Computed values

| Compound | Symmetry | Case | Theory | Remark | Result |
|---|---|---|---|---|---|
| ordered BaSe$_{0.5}$S$_{0.5}$ | P4/mmm | - | revPBE0 | - | maximum phonon frequency at Γ (simulation cell) 174.6 cm⁻¹ |
| LaAuS2O | P21 | - | r2SCAN | - | maximum phonon frequency at Γ (simulation cell) 505.2 cm⁻¹ |
| GaNiNb | F$\bar{4}$3m | - | r2SCAN | - | maximum phonon frequency at Γ (simulation cell) 272.5 cm⁻¹ |
| Ba$_{2}$TeBr$_{2}$ | R$\bar{3}$m | - | HSE06+D3(BJ) | - | maximum phonon frequency at Γ (simulation cell) 132.2 cm⁻¹ |
| AsPO$_{2}$F$_{2}$ | P1 | - | SevenNet-0+D3(BJ) (machine-learned potential) | - | maximum phonon frequency at Γ (simulation cell) 810.2 cm⁻¹ |
| AlSc$_{2}$Rb$_{3}$Sb$_{3}$H$_{3}$ | R3 | - | r2SCAN | - | maximum phonon frequency at Γ (simulation cell) 1610 cm⁻¹; ΔE$_{mix}$ vs. P3m1 RbScSbH and P3m1 RbAlSbH 16.80 meV atom⁻¹ |
| RuRbKO$_{2}$Cl$_{4}$ | I$\bar{4}$m2 | - | MACE-MPA-0 (machine-learned potential) | - | maximum phonon frequency at Γ (simulation cell) 905.6 cm⁻¹ |
| BaSr2SiO5 | Fmmm | - | r2SCAN | - | maximum phonon frequency at Γ (simulation cell) 925.0 cm⁻¹ |
| MoKCs$_{2}$Br$_{3}$F$_{3}$ | Fmm2 | - | HSEsol | - | maximum phonon frequency at Γ (simulation cell) 489.6 cm⁻¹; maximum local spin moment 1.872 μB |
| Zn$_{2}$BeSeS$_{2}$ | P3m1 | - | HSE06 | - | maximum phonon frequency at Γ (simulation cell) 547.3 cm⁻¹ |
| Mg$_{3}$SeS$_{2}$ | Cmcm | - | r2SCAN | - | maximum phonon frequency at Γ (simulation cell) 402.7 cm⁻¹; ΔE$_{mix}$ vs. P63/mmc MgSe and P63/mmc MgS 10.13 meV atom⁻¹ |
| Ba$_{4}$SiGeO$_{8}$ | Pmn2$_{1}$ | - | SevenNet-0 (machine-learned potential) | - | maximum phonon frequency at Γ (simulation cell) 857.0 cm⁻¹ |
| BiCd$_{2}$Ca$_{2}$K$_{4}$Sb$_{3}$ | Fmm2 | - | r2SCAN | - | maximum phonon frequency at Γ (simulation cell) 207.4 cm⁻¹; ΔE$_{mix}$ vs. P$\bar{4}$m2 K$_{2}$CaCdSb$_{2}$ and P$\bar{4}$m2 K$_{2}$CaCdBi$_{2}$ 0.823 meV atom⁻¹ |
| Zn$_{4}$Cs$_{4}$As$_{3}$P | Imm2 | - | HSE06 | - | maximum phonon frequency at Γ (simulation cell) 299.2 cm⁻¹; ΔE$_{mix}$ vs. P63/mmc CsZnP and P63/mmc CsZnAs 2.602 meV atom⁻¹ |
| ZnCd$_{2}$MgTe$_{4}$ | Cm | - | HSE06 | - | maximum phonon frequency at Γ (simulation cell) 263.8 cm⁻¹; ΔE$_{mix}$ vs. Cm Cd$_{3}$ZnTe$_{4}$ and Cm Mg$_{3}$ZnTe$_{4}$ 0.382 meV atom⁻¹ |
| Mg2Se3S | Pm | - | PET-MAD-S 1.6 (machine-learned potential) | - | maximum phonon frequency at Γ (simulation cell) 375.8 cm⁻¹ |
| In$_{5}$Sb$_{3}$Te$_{3}$ | Pmm2 | - | PBEsol | - | maximum phonon frequency at Γ (simulation cell) 183.1 cm⁻¹ |
| cubic BaTiO3 | Pm-3m | - | PET-OMAD-S+D3(BJ) (machine-learned potential) | - | maximum phonon frequency at Γ (simulation cell) 758.4 cm⁻¹ |
| Na$_{2}$H$_{2}$ClF$_{3}$ | Pm | - | r2SCAN | - | maximum phonon frequency at Γ (simulation cell) 2183 cm⁻¹; ΔE$_{mix}$ vs. Pnnm NaHF$_{2}$ and Pnnm NaHCl$_{2}$ 31.18 meV atom⁻¹ |
| ScLaSe$_{2}$O$_{2}$ | Aea2 | - | HISS | - | maximum phonon frequency at Γ (simulation cell) 578.2 cm⁻¹ |
| CdZnAlIn3O8 | R3m | - | HSE06 | - | maximum phonon frequency at Γ (simulation cell) 689.6 cm⁻¹ |
| CsKMg2As2 | P4mm | - | PET-OMat-S+D3(BJ) (machine-learned potential) | - | maximum phonon frequency at Γ (simulation cell) 320.2 cm⁻¹ |
| FeAs2O | Pmc21 | -2.4% uniaxial strain along [100] | r²SCAN+D3(BJ) | - | maximum phonon frequency at Γ (simulation cell) 571.6 cm⁻¹; maximum local spin moment 3.163 μB; E$_{strain}$ 4.323 meV atom⁻¹; σ$_{uniaxial}$ (tensile > 0) -3.054 GPa |
| AgNiO2 | C2/m | - | SevenNet-l3i5 (machine-learned potential) | doubtful: it relaxed to a cell whose proportions differ from the given one's by over 8% | maximum phonon frequency at Γ (simulation cell) 377.6 cm⁻¹ |
| CdTe (cadmium(II) telluride) | P4$_{2}$/mnm | - | SOGGA11 | - | maximum phonon frequency at Γ (simulation cell) 140.0 cm⁻¹ |
| SnZrBa$_{2}$O$_{6}$ | R$\bar{3}$ | - | PBEsol | - | maximum phonon frequency at Γ (simulation cell) 770.0 cm⁻¹; ΔE$_{mix}$ vs. R$\bar{3}$c BaSnO$_{3}$ and R$\bar{3}$c BaZrO$_{3}$ -28.27 meV atom⁻¹ |
| BiRh$_{2}$Zr$_{2}$Sb | P$\bar{4}$m2 | - | r2SCAN | - | maximum phonon frequency at Γ (simulation cell) 216.7 cm⁻¹; ΔE$_{mix}$ vs. F$\bar{4}$3m ZrRhSb and F$\bar{4}$3m ZrRhBi 2.040 meV atom⁻¹ |
| InGaSbP | Cm | - | r2SCAN | - | maximum phonon frequency at Γ (simulation cell) 340.7 cm⁻¹; ΔE$_{mix}$ vs. Cm InGaP$_{2}$ and Cm InGaSb$_{2}$ 49.40 meV atom⁻¹ |
| AgCu$_{7}$O$_{4}$ | C2/m | - | PBEsol | - | maximum phonon frequency at Γ (simulation cell) 689.6 cm⁻¹ |
| GdRbS2 | R-3m | - | HSE06 | - | maximum phonon frequency at Γ (simulation cell) 265.0 cm⁻¹; maximum local spin moment 7.019 μB |
| IrNaSe$_{2}$ | R$\bar{3}$m | - | r2SCAN | - | maximum phonon frequency at Γ (simulation cell) 217.2 cm⁻¹ |
| Zn$_{3}$Pd$_{2}$Zr | P4mm | - | PET-MAD-S 1.6 (machine-learned potential) | - | maximum phonon frequency at Γ (simulation cell) 215.4 cm⁻¹ |